Computed values

Task: estimate the transition-state theory on r2SCAN+rVV10 result for the reaction O-[C3H9Si]* + MoO2Cl2 → O-MoO2Cl* + [C3H9Si]Cl at a full inhibitor layer of (diethylamino)trimethylsilane (bound by SiMe3(NEt2) + H* → SiC3H9* + C4H11N; 2.8 per nm²), less one molecule per cell, on a-SiO2 (4.1 OH/nm²) (surface cell area 1.45 nm², p = 10 Pa) (remark: not checked against measurements; one patch of a glass that a learned potential made; the slab has a lower form; with estimated vibrations).
Answer: log10 of the net rate per site in s⁻¹, ignoring competing reactions (250 °C) -9.4, log10 of the net rate per site in s⁻¹, ignoring competing reactions (400 °C) -7.4 and log10 of the net rate per site in s⁻¹, ignoring competing reactions (550 °C) -6.0